DFT results

| Crystal | Case | Theory | Remark | Result |
|---|---|---|---|---|
| F2/α-quartz SiO2(0001) (bare, Si–O–Si-terminated) | intact molecule, surface coverage 0.70 nm^-2 | rev-vdW-DF2//r²SCAN+rVV10 | not checked against measurements | adsorbate binding energy E_b (more negative = stronger binding) -0.09 eV |
| amorphous indium zinc oxide with an atomic In:Zn ratio of 1:5 | Zn atom (bonded to 4 O; 3.62 Å from the defect) at an O vacancy holding two H (charge +2; as one H on metal and a hydroxyl; the missing O was bonded to 3 In; nearest metals In at 2.1 Å, In at 2.2 Å, In at 2.9 Å, Zn at 3.5 Å and In at 3.6 Å) | LAK on r²SCAN geometries | such values missed their lab check; a learned potential made the glass | nuclear quadrupole coupling constant C_Q of ⁶⁷Zn 23.4 MHz |
| gaseous TiH | name: titanium monohydride | ωB97M-V//ωB97X-D3(BJ) | - | change in cation energy upon geometry optimization from the neutral structure -0.03 eV; anion energy change on optimisation from the neutral molecule's geometry -0.01 eV |
| NiCl2(10-14) | ligand transfer Cl* + Si(CH3)3(NMe2) → NMe2* + SiCl(CH3)3, which hands NMe2 to a top Ni atom (originally bonded to 5 Cl), 1.44 nm² cell | r²SCAN+rVV10 | its electronic state is in doubt | q_Bader(Ni, reacting atom) at the TS 1.08 e; q_Bader(Cl, reacting atom) at the TS -0.68 e; q_Bader(Si, reacting atom) at the TS 2.85 e; q_Bader(N, reacting atom) at the TS -1.08 e |